{"formula": "bare W(110) surface", "case": "reaction HfCl4 → HfCl3* + Cl* at a full inhibitor layer of pyridine (bound by pyridine → C5H4N* + ½ H2; 4.7 per nm²), less one molecule per cell,, surface cell area 1.48 nm²", "xc": "r²SCAN+rVV10", "remark": "the inhibitors move aside, over an unknown barrier", "Bader charge on the reacting W atom in the transition state [e]": 0.24, "Bader charge on the reacting Hf atom in the transition state [e]": 1.99, "Bader charge on the reacting Cl atom in the transition state [e]": -0.65}